Computed values

| crystal | symmetry | case | functional | result |
|---|---|---|---|---|
| monoclinic ordered Mg₀.₅Zn₀.₅O | Cm | at 12 GPa | PBEsol | largest Zn–ligand distance in the first coordination shell 1.955 Å; relative volume change -7.687 % |
| orthorhombic ordered Cd₀.₂₅Zn₀.₇₅O | Amm2 | +3% biaxial strain in the (001) plane | PBE | largest Zn–ligand distance in the first coordination shell 2.076 Å; (001) out-of-plane strain -4.793 % |
| monoclinic ordered Mg₀.₃₇₅Zn₀.₆₂₅O | Cm | -2.25% biaxial strain in the (100) plane | PBEsol | largest Zn–ligand distance in the first coordination shell 1.975 Å; (100) out-of-plane strain 2.329 % |
| monoclinic Be₂MgZn₂O₅ | Cm | +1.5% biaxial strain in the (001) plane | PBEsol | largest Zn–ligand distance in the first coordination shell 1.981 Å; (001) out-of-plane strain -2.123 % |
| CdZnW2O8 | P2 | +1.2% uniaxial strain along [100] | PBEsol | largest Zn–ligand distance in the first coordination shell 2.306 Å; avg. transverse strain ε_T -0.409 % |
| ZnCdSi2O6 | Cm | -0.75% biaxial strain in the (010) plane | PBEsol | largest Zn–ligand distance in the first coordination shell 1.963 Å; (010) out-of-plane strain 0.492 % |
| orthorhombic Zn₃STe₂ | C222 | - | PBEsol | largest Zn–ligand distance in the first coordination shell 2.615 Å |
| monoclinic ordered Cd₀.₅Zn₀.₅O | Cm | +1% biaxial strain in the (001) plane | PBEsol | largest Zn–ligand distance in the first coordination shell 2.011 Å; (001) out-of-plane strain -1.559 % |
| monoclinic ordered Mg₀.₂₅Cd₀.₂₅Zn₀.₅O | Pm | +1% biaxial strain in the (100) plane | PBE | largest Zn–ligand distance in the first coordination shell 2.029 Å; (100) out-of-plane strain -1.566 % |
| orthorhombic MgHgZnTe₃ | Imm2 | -2% uniaxial strain along [010] | PBEsol | largest Zn–ligand distance in the first coordination shell 2.649 Å; avg. transverse strain ε_T 0.653 % |